{"compound": "rhombohedral Sn₂CdMgO₆", "space_group": "R3", "system": "+3% uniaxial deformation along [0001]", "method": "DFT (PBE)", "hole mass (harmonic mean over directions) [m_e]": 2.227}
{"compound": "B6N5P", "space_group": "R3", "system": "-3.6% biaxial strain in the (0001) plane", "method": "GFN1-xTB (tight binding)", "hole mass (harmonic mean over directions) [m_e]": 0.991, "energy relative to the unstrained cell [meV/atom]": 51.62, "mean in-plane stress, positive in tension [GPa]": -35.94}
{"compound": "rock salt lead selenide", "space_group": "Fm-3m", "system": "-0.8% (001) biaxial strain", "method": "PW91", "hole mass (harmonic mean over directions) [m_e]": 0.117, "energy relative to the unstrained cell [meV/atom]": 1.663, "mean in-plane stress, positive in tension [GPa]": -1.111, "observed": "unstrained PbSe (Fm-3m): hole mass 0.34 m_e (300 K)"}
{"compound": "orthorhombic silicon disulfide", "system": "+0.8% (001) biaxial strain", "method": "r²SCAN+D4", "hole mass (harmonic mean over directions) [m_e]": 1.656, "energy relative to the unstrained cell [meV/atom]": 0.227, "mean in-plane stress, positive in tension [GPa]": 0.179}
{"compound": "rhombohedral Bi₂Sb₂S₃Se₃", "space_group": "R3m", "system": "at 1 GPa", "method": "optB88-vdW", "remark": "doubtful: the gap is so narrow that the bands may be inverted", "hole mass (harmonic mean over directions) [m_e]": 0.218}
{"compound": "orthorhombic HgCd₄Te₅", "space_group": "Imm2", "system": "+1.5% [100] uniaxial strain, lateral dimensions fixed", "method": "r2SCAN meta-GGA", "hole mass (harmonic mean over directions) [m_e]": 0.160, "energy relative to the unstrained cell [meV/atom]": 1.288, "uniaxial stress, positive in tension [GPa]": 0.924}
{"compound": "hexagonal GaInO₃", "system": "-2% (0001) biaxial strain", "method": "rev-vdW-DF2", "hole mass (harmonic mean over directions) [m_e]": 1.749}
{"compound": "monoclinic Al₃Ga₃As₅Sb", "space_group": "Cm", "system": "-1% (001) biaxial strain", "method": "mBJ", "hole mass (harmonic mean over directions) [m_e]": 0.250}
{"compound": "rhombohedral GaAlIn₂O₆", "space_group": "R3", "method": "r2SCAN meta-GGA", "hole mass (harmonic mean over directions) [m_e]": 1.745}
{"compound": "monoclinic Ge₄SSe₃", "space_group": "Pm", "system": "+1% (001) biaxial strain", "method": "GLLB-SC", "remark": "doubtful", "hole mass (harmonic mean over directions) [m_e]": 0.534}
{"compound": "α-quartz silica", "space_group": "P3₂21", "system": "+1% (0001) biaxial strain", "method": "DFT-LDA", "remark": "doubtful", "hole mass (harmonic mean over directions) [m_e]": 3.088}
{"compound": "trigonal SnPBr", "space_group": "P3m1", "method": "optB88-vdW", "hole mass (harmonic mean over directions) [m_e]": 0.506}
{"compound": "Bi2InGaO6", "space_group": "P-6m2", "method": "DFT (PBEsol)", "hole mass (harmonic mean over directions) [m_e]": 1.241}
{"compound": "hexagonal Ga₂InN₃", "space_group": "P6₃mc", "system": "-1.5% (0001) biaxial strain", "method": "PBE+D3", "hole mass (harmonic mean over directions) [m_e]": 0.259}
{"compound": "monoclinic In₃BN₄", "space_group": "Pm", "method": "DFT (PBEsol)", "remark": "doubtful: the gap is so narrow that the bands may be inverted", "hole mass (harmonic mean over directions) [m_e]": 0.102}
{"compound": "Rb4Si2GeCS2", "space_group": "Cm", "system": "+2.4% uniaxial strain along [100]", "method": "GLLB-SC", "remark": "doubtful", "hole mass (harmonic mean over directions) [m_e]": 2.096}
{"compound": "orthorhombic SnGeSi₂O₈", "space_group": "Pmmm", "system": "+2.4% uniaxial deformation along [010]", "method": "DFT-LDA", "hole mass (harmonic mean over directions) [m_e]": 1.460}
{"compound": "c-zirconia", "method": "DFT (PBE)", "hole mass (harmonic mean over directions) [m_e]": 0.711}
{"compound": "CrI2", "space_group": "P21", "system": "+4.5% biaxial strain in the (010) plane, other dimensions held", "method": "PBE+D3(BJ)", "remark": "doubtful", "hole mass (harmonic mean over directions) [m_e]": 2.175}
{"compound": "gallium telluride", "system": "two-dimensional (2D) nanosheet", "method": "r2SCAN meta-GGA", "hole mass (harmonic mean over directions) [m_e]": 1.901}
{"compound": "Ga4P3As", "space_group": "Amm2", "method": "DFT (PBEsol)", "hole mass (harmonic mean over directions) [m_e]": 0.200}
{"compound": "Zn7SeSTe5", "space_group": "Cm", "method": "DFT-LDA", "hole mass (harmonic mean over directions) [m_e]": 0.196}
{"compound": "trigonal GaCu₂ScO₄", "space_group": "P-3m1", "system": "+3% (0001) biaxial strain", "method": "r2SCAN meta-GGA", "hole mass (harmonic mean over directions) [m_e]": 2.919, "energy relative to the unstrained cell [meV/atom]": 16.18, "mean in-plane stress, positive in tension [GPa]": 6.970}
{"compound": "orthorhombic Zn₃O₂S", "space_group": "Imm2", "system": "at 3 GPa", "method": "DFT (PBE)", "remark": "doubtful", "hole mass (harmonic mean over directions) [m_e]": 0.321}
{"compound": "trigonal Zn₃HgS₄", "space_group": "P3m1", "system": "-0.75% (0001) biaxial strain", "method": "DFT-LDA", "hole mass (harmonic mean over directions) [m_e]": 0.372}
{"compound": "tetragonal GeSi₃O₈", "space_group": "P-4", "system": "+3% uniaxial deformation along [100]", "method": "DFT (PBE)", "remark": "doubtful", "hole mass (harmonic mean over directions) [m_e]": 4.304}
{"compound": "CaZn3O4", "space_group": "P3m1", "method": "DFT (PBEsol)", "hole mass (harmonic mean over directions) [m_e]": 1.160, "shear modulus (Hill average) [GPa]": 19.14, "Young's modulus (Hill average) [GPa]": 54.50, "elastic constant C11 [GPa]": 166.6, "elastic constant C12 [GPa]": 97.29}
{"compound": "trigonal InB₂AlN₄", "space_group": "P3m1", "method": "PW91", "hole mass (harmonic mean over directions) [m_e]": 0.814}
{"compound": "rhombohedral PtCdF₆", "space_group": "R-3m", "method": "GLLB-SC", "remark": "doubtful", "hole mass (harmonic mean over directions) [m_e]": 6.988}
{"compound": "palladium disulfide", "system": "two-dimensional (2D) nanosheet", "method": "DFT (PBEsol)", "remark": "doubtful", "hole mass (harmonic mean over directions) [m_e]": 2.473}
{"compound": "GaInSe₂", "system": "two-dimensional (2D) nanosheet", "method": "DFT (PBEsol)", "hole mass (harmonic mean over directions) [m_e]": 3.518}
{"compound": "Sr2Ca2As2O", "space_group": "Imm2", "method": "DFT (PBEsol)", "hole mass (harmonic mean over directions) [m_e]": 0.312, "shear modulus (Hill average) [GPa]": 34.33, "Young's modulus (Hill average) [GPa]": 84.67}